{"formula": "AgCu2InNi2", "sg": "P-6m2, hexagonal", "xc": "r2SCAN-L", "remark": "doubtful: it includes the strain energy of another functional's geometry", "energy of formation [eV/atom]": 0.2}
{"formula": "O4PbW", "sg": "I41/amd, tetragonal", "measured": "O4PbW (tetragonal, I41/a): formation enthalpy = -1121 kJ/mol", "xc": "DFT (r2SCAN)", "energy of formation [eV/atom]": -2.0}
{"formula": "Al3Cu2Gd", "sg": "P6/mmm, hexagonal", "xc": "hybrid DFT (HSE06)", "remark": "doubtful: it includes the strain energy of another functional's geometry", "energy of formation [eV/atom]": -0.5}
{"formula": "LaOSe2Te", "sg": "P4/nmm, tetragonal", "xc": "hybrid DFT (HSE06)", "remark": "doubtful: it includes the strain energy of another functional's geometry", "energy of formation [eV/atom]": -1.7}